formula & space group & case & theory & remark & result \\
\hline
HfAuN & R-3m & (11-20) surface, 10.5 Å film & HSE06 & - & ionization potential 4.27 eV \\
Ge2Si9C & Cm & - & r²SCAN & - & lattice constant a 6.491 Å; lattice constant b 11.24 Å; lattice constant c 6.491 Å \\
In$_7$Te & #225 & neutral nitrogen in an interstitial position ($\mathrm{N_{i}}$), supercell of 32 atoms & optPBE-vdW & - & density of states within about 0.4 eV of the Fermi level 0.462 states/eV per atom \\
InS$_6$Ti$_3$ & #148 & (11$\bar{2}$0) surface plane, 11.6 Å thick layer & MACE-MPA-0 (machine-learned potential) & - & surface energy 0.35 J/m2 \\
PSb$_2$Y$_3$ & #12 & - & BEEF-vdW & - & density of states within about 0.4 eV of the Fermi level 0.179 states/eV per atom \\
BCuHgSe$_4$Zn & #5 & - & evGW0@r2SCAN & - & calculated band gap 0.90 eV \\
Fe$_2$HfO$_6$Pb & #31 & (010) surface plane, 11.1 Å thick layer & r²SCAN & not the ground state & ionization potential 5.41 eV \\
Ag$_3$La$_4$Sn & #139 & - & r²SCAN & - & formation energy -0.42 eV/atom \\